HISS gives an O vacancy near the interface of amorphous Al2O3 on bixbyite In2O3(001) (7.3 Å into the bixbyite In2O3 from interface 1, at a site bonded to 4 In) (remark: one site in one model; shallow levels aren't counted) a thermodynamically stable charge state q at E<sub>F</sub> = E<sub>v</sub> of bixbyite In<sub>2</sub>O<sub>3</sub> of 2 e and a most stable charge state for E<sub>F</sub> at the bixbyite In<sub>2</sub>O<sub>3</sub> CBM of 0.00 e.